Calculated properties

Compound, Space group, System, Functional, Calculated smallest direct gap [eV], experiment
orthorhombic AlNbO4 (aluminum niobium oxide), Pbcn, -1.2% (001) biaxial strain, PBE0, 5.111, -
orthorhombic Ga2AlAs3 (gallium aluminum arsenide), Imm2, -, HSE06@PBE, 1.371, -
trigonal Cd3Zn3S5Te, P3m1, -, HSE06@PBE, 1.013, -
h-WO3, P6/mmm, pressurized to 5 GPa, PBE0@PBE, 3.650, "WO3 (P21/c) at ambient pressure: smallest direct gap 3.5 eV (direct optical gap, photoelectrochemical)"